First-principles data

| compound | space group | theory | remark | energy of mixing from Sr5AsP7 and Mg5AsP7 in the Cm structure [meV/atom] |
|---|---|---|---|---|
| Mg4SrAsP7 | P1 | hybrid DFT (HSE06) | doubtful: it includes the strain energy of another functional's geometry | 11.81 |